tetragonal Ga<sub>4</sub>AgPd<sub>3</sub>Sr<sub>2</sub> (space group P-4m2, No. 115) by DFT (r2SCAN) -> L* value 88, CIE a* -2, CIELAB b* 7, CIE 1976 a,b chroma 7
tetragonal Fe<sub>4</sub>TaTi<sub>5</sub> (space group P4/mmm, No. 123) by DFT (r2SCAN) -> L* value 81, CIE a* 0.00, CIELAB b* 0.00, CIE 1976 a,b chroma 0.00
LiIrAl2 (space group Fm-3m) by DFT (r2SCAN) -> L* value 74, CIE a* 23, CIELAB b* 8, CIE 1976 a,b chroma 24
orthorhombic BiCoLa<sub>4</sub>Sb (space group Cmcm, No. 63) by r²SCAN+rVV10 -> L* value 70, CIE a* 2, CIELAB b* -1, CIE 1976 a,b chroma 2
monoclinic GaAg<sub>2</sub>Mg<sub>2</sub> (space group C2/m, No. 12) by DFT (r2SCAN) -> L* value 88, CIE a* -1, CIELAB b* 0.00, CIE 1976 a,b chroma 1
Ni2CuSn (space group Pmmn) by DFT (r2SCAN) -> L* value 75, CIE a* 0.00, CIELAB b* 6, CIE 1976 a,b chroma 6
Ca4CoSn8 (space group Pmm2) by DFT (r2SCAN) -> L* value 82, CIE a* 1, CIELAB b* 6, CIE 1976 a,b chroma 6
hexagonal Yb<sub>3</sub>Ge<sub>5</sub> (space group P-62m, No. 189) by DFT (r2SCAN) -> L* value 80, CIE a* -7, CIELAB b* 3, CIE 1976 a,b chroma 7
Ta6Nb5Al (space group Immm) by DFT (r2SCAN) -> L* value 79, CIE a* 5, CIELAB b* 6, CIE 1976 a,b chroma 7
cubic ScY<sub>6</sub>S<sub>8</sub> (space group Fm-3m, No. 225) by DFT (r2SCAN) -> L* value 60, CIE a* 27, CIELAB b* 56, CIE 1976 a,b chroma 62
BaLaCu2Sb2 (space group P-3m1) by r²SCAN+rVV10 -> L* value 73, CIE a* 5, CIELAB b* 10, CIE 1976 a,b chroma 11
B2 ZnYb (space group Pm-3m, No. 221) by DFT (r2SCAN) -> L* value 76, CIE a* 6, CIELAB b* 2, CIE 1976 a,b chroma 6
tetragonal CuPd<sub>3</sub>Sr<sub>2</sub>As<sub>4</sub> (space group P-4m2, No. 115) by DFT (r2SCAN) -> L* value 75, CIE a* 4, CIELAB b* 33, CIE 1976 a,b chroma 33
PtPSe4 (space group C2/m, #12) by r²SCAN+rVV10 -> L* value 70, CIE a* 2, CIELAB b* -6, CIE 1976 a,b chroma 6
rhodarsenide (Rh<sub>2</sub>As) by DFT (r2SCAN) -> L* value 77, CIE a* 2, CIELAB b* 1, CIE 1976 a,b chroma 2
Sr2Ca6Pd (space group Fm-3m) by DFT (r2SCAN) -> L* value 88, CIE a* -3, CIELAB b* 11, CIE 1976 a,b chroma 11